Calculated properties

Task: estimate the r²SCAN result for O-site H in HfZrO₄ (P-1, #2) (ordered alloy, 2i site coordinated by 1 Hf, 2 Zr and 1 O, mean distance 2.20 Å).
Answer: number of unpaired electrons per defect of charge +1 0.0, number of unpaired electrons per defect of charge 0 1 and number of unpaired electrons per defect of charge -1 0.0

Task: estimate the B2GP-PLYP-D3(BJ)//ωB97X-D3(BJ) result for the dissociative attachment process e + TeO₂F → O⁻ + TeOF in the gas phase (remark: not checked against measurements).
Answer: 0 K thermochemical threshold energy 1.01 eV

Q: What does r2SCAN+rVV10 give for trisilylamine adsorbed on bare α-Al2O3(0001) (molecular adsorption, coverage 0.73 nm⁻²) (remark: not checked against measurements; at best metastable, as a reacted form is lower in r2SCAN+rVV10)?
A: The E_ads (negative for stable adsorption) is -2.04 eV.

Task: estimate the r²SCAN result for an O atom (bonded to 3 In; to 4 In without the defect; 3.28 Å from the defect) at an O vacancy (charge 0; the missing O was bonded to 4 In; nearest metals In at 1.8 Å, In at 2.0 Å, In at 2.6 Å, In at 3.0 Å and In at 3.7 Å) in amorphous In2O3 (remark: not checked against measurements; a learned potential made the glass; it may ionize in a larger cell; with the core hole its sign may differ).
Answer: initial-state O 1s core-level binding energy shift relative to the O average in the defect-free film 0.05 eV and initial-state O 1s core-level binding energy shift relative to the same atom in the defect-free structure -0.48 eV

Q: What does rev-vdW-DF2 give for Pt substituting for one Mo atom at a depth of 2.5 Å in Mo(111)?
A: The vertical offset of Pt above the highest atoms of the clean substrate is -2.52 Å, the off-centre displacement of the platinum atom is 0.07 Å, the nearest-neighbor Pt–Mo distance is 2.67 Å, the QTAIM charge of Pt is -1.13 e and the maximum host-atom displacement Δr_max is 0.14 Å.

Task: estimate the r2SCAN+rVV10//rev-vdW-DF2 result for CH₃C(C)C(CH₃)CO* → CH₂C(C)C(CH₃)CO* + H* on Ru(10-15) (remark: not checked against measurements).
Answer: reaction energy with each species adsorbed separately -0.66 eV

Q: What does HSE06 on r2SCAN geometries give for an In atom (bonded to 5 O; 3.98 Å from the defect) at an O vacancy holding one H (charge -1; as H on metal; the missing O was bonded to 1 In, 1 Ga and 2 Zn; nearest metals Zn at 1.9 Å, Ga at 1.9 Å, In at 2.3 Å, Zn at 2.4 Å and Ga at 3.5 Å) in low-density non-crystalline InGaZnO₄ (mass density 5.53 g/cm³) (remark: such values missed their lab check, which had only other elements; a learned potential made the glass; it may ionize in a larger cell; metals trap two of the electrons, and in HSE06 such forms are almost never as stable as charge +1)?
A: The C_Q(¹¹⁵In) is 143 MHz.

Q: What does G₀W₀@r2SCAN + r2SCAN relaxation energies give for H in an interstitial position in α-Si₃N₄ (remark: a lower state may be missing; the host's gap may be too narrow; not converged with the cell's size; not checked against measurements)?
A: The ε(+1/-1) − Ev is 3.99 eV.

Q: What does optB88-vdW//r2SCAN+rVV10 give for the reaction MoCl5 → MoCl4* + Cl* at a full inhibitor layer of ethanol (bound by EtOH → C2H5O* + ½ H2; 4.2 per nm²), less one molecule per cell, on clean (111) surface of platinum (cell footprint 1.67 nm²) (remark: not checked against measurements; from a constrained structure, not a true saddle; the inhibitors move aside, over an unknown barrier)?
A: The transition-state energy relative to the separated reactants is -0.98 eV, the ΔE‡ (from the adsorbed state) is 0.49 eV and the ΔE‡ shift of the TS level by the inhibitor (inhibited − uninhibited, best site on each) is 1.37 eV.

Q: What does r2SCAN+rVV10 give for Ni on Se's site in free-standing monolayer InSe (remark: the same atoms are lower as another defect; a lower bound, as the guest's own compounds aren't counted; not checked against measurements)?
A: The E_f (q = 0, In-rich, μ_Ni = μ(fcc Ni)) is 2.54 eV and the E_f (q = 0, Se-rich, μ_Ni = μ(fcc Ni)) is 3.74 eV.

Task: estimate the LAK on r2SCAN geometries result for a Zn atom (bonded to 5 O; to 4 O without the defect; 2.68 Å from the defect) at interstitial H (charge +1; as a hydroxyl; nearest metals Ga at 2.3 Å, Ga at 2.5 Å, Zn at 2.7 Å, Ga at 3.3 Å and In at 3.3 Å) in amorphous 2:1:2 indium-gallium-zinc oxide (remark: such values missed their lab check; a learned potential made the glass; includes a lasting rearrangement of the glass).
Answer: ⁶⁷Zn NQCC (C_Q) -14.3 MHz

Task: estimate the scalar-relativistic r2SCAN result for the P–Ga pair (neutral atoms, isolated) (lowest state found, head-on (180° c.m. scattering), c.m. energies) (remark: not checked against measurements).
Answer: apsis of the collision at 1 eV 1.692 Å, apsis of the collision at 3 eV 1.589 Å, apsis of the collision at 10 eV 1.408 Å, apsis of the collision at 30 eV 1.180 Å, apsis of the collision at 100 eV 0.907 Å and apsis of the collision at 300 eV 0.694 Å

Task: estimate the r2SCAN + Kubo-Greenwood on PBEsol geometries result for random vacancies on the Lu sublattice of LuSi (Cmcm, #63) (12% of Lu sites, equivalent to 6.2 per 100 total lattice sites, no thermal vibrations, isotropic average) (remark: not checked against measurements).
Answer: residual resistivity ρ0 129 μΩ-cm and residual resistivity per unit defect concentration 21 μΩ cm per % of sites

Task: estimate the harmonic transition-state theory on RPBE//rev-vdW-DF2 result for splitting of Rh(CH₂CHCH₂)₃* into Rh(CH₂CHCH₂)₂* and CH₂CHCH₂* on the (111) face of rhodium with preadsorbed oxygen at 5.1 × 10¹⁴ cm⁻² (1.57 nm² of surface per periodic cell) (remark: any barrier to entering the layer is left out; only an estimate, as no saddle converged; may be too fast, as any rise to the separated fragments isn't counted).
Answer: decadic logarithm of the reactive sticking coefficient at 300 °C in the absence of blocking by the layer -13.0

Q: What does optB88-vdW//r2SCAN+rVV10 give for the reaction Hf(MeCp)2Me(OMe) → Hf(MeCp)2(OMe)* + Me* (Hf(MeCp)2Me(OMe) = methoxo(methyl)bis(methylcyclopentadienyl)hafnium) on amorphous MoO3 with 4.1 OH per nm² (a model of molybdenum's native oxide) (1.46 nm² cell) (remark: not checked against measurements; one patch of a glass that a learned potential made)?
A: The reaction energy from the separated reactants to the adsorbed products is -2.22 eV.

Q: What does r2SCAN on r2SCAN+rVV10 geometries give for a surface Si atom (bonded to 4 O, and to S of the adsorbate; 1.5 Å below the adsorbate-free surface's top heavy atom) beside intact adsorbed MeSH on dried a-SiO₂ slab with a free OH coverage of 1.4 nm⁻² and strained Si exposed at the surface (adsorbed at a surface density of 0.69 × 10¹⁴ per cm²) (remark: one small patch, and a learned potential made the glass; the surface is metastable, as it has a lower form)?
A: The ground-state Bader charge of Si is 3.16 e and the Bader charge of Si with the core hole (hole charge included) is 3.06 e.